Calculated properties

Si$_{2}$CN$_{4}$ (silicon carbodiimide nitride) [Aea2], substitutional gallium impurity at the silicon site, at chemical potentials of -1.3 eV (Ga) and -2.98 eV (Si) with respect to the elemental reference phases / r2SCAN with HSE06 band edges + a polaron self-interaction correction (remark: the host itself is unstable; the chemical potentials are unsure; not checked against measurements) / energy of formation for net charge 0 with the electron chemical potential at the VBM 1.81 eV
the gas-phase reaction POCl3 + H2O → POCl2(OH) + HCl / r2SCAN-D4//PBE0-D3(BJ) (remark: not checked against measurements; the barrier from the reactants' complex may be much higher) / apparent enthalpy barrier of the single step at 298 K, relative to infinitely separated reactants 139.0 kJ mol⁻¹
one Mn atom on a free-standing 1H-MoSe$_{2}$ sheet with an isolated Mo vacancy / HSE06+rVV10 on r2SCAN+rVV10 geometries (remark: the same calculation in r2SCAN+rVV10 missed its lab check) / depth of the deepest binding site below the free-atom energy (positive if bound) 7.13 eV / energy of the lowest-energy site referenced to the adatom on the pristine sheet -6.46 eV
F_i in a-In-Ga-Zn-O (In:Ga:Zn = 3:2:1), fluoride site in the -1 state, F bound to 2 In (2.18, 2.38 Å), E$_{F}$ at the CB edge, ref. ½F$_{2}$ / HSE06 (relaxed in HSE06) (remark: a learned potential made the glass; not checked against measurements; one site in one model) / E$_{f}$ (q = -1) -2.85 eV